DFT results

* free-standing (110) slab of polar orthorhombic (Pca21) ZrO2 with 8 cation layers, pristine surfaces, 2×1 in-plane supercell, bulk polarization along c: r²SCAN+rVV10 (remark: the same calculation in HSE06 missed its lab check; the k-mesh can miss a band edge) IP (bulk VBM, average of both sides) 6.11 eV
* freestanding (110)-oriented nonpolar Pbcn HfO2 thin film with a thickness of 6 cation layers, orientation given in the axes of a 4.9 × 5.7 × 5.2 Å cell, both faces clean: r²SCAN+rVV10 (remark: not checked against measurements; the k-mesh can miss a band edge) average ionization potential of the two surfaces 6.79 eV, EA (average of both surfaces) 1.90 eV, calculated E_g (counting any surface states) 4.88 eV